When HfRh4In2Si in P4/mmm ((001) biaxial strain, ε = -2%) is calculated with r²SCAN, the strain perpendicular to the (001) plane is 2.574 %.

When GaAl4N2P3 in I-4m2 is calculated with GGA-PBEsol, the enthalpy of formation is -0.66 eV atom⁻¹.

When CaZnGa3 in I-4m2 is calculated with GGA-PBEsol, the min. optical phonon freq. at Γ (imag. as negative) is 60.88 1/cm.

We ran r²SCAN on Ba2CoZnO2S2 in P3m1 (+2.4% biaxial strain in the (0001) plane) and found that its hole eff. mass (directional harmonic avg.) is 3.271 m_e, its largest local spin magnetic moment μ_spin is 2.514 Bohr magnetons, its strain energy is 7.711 meV/atom and its average in-plane stress (σ_xx + σ_yy)/2 (tensile > 0) is 2.436 GPa.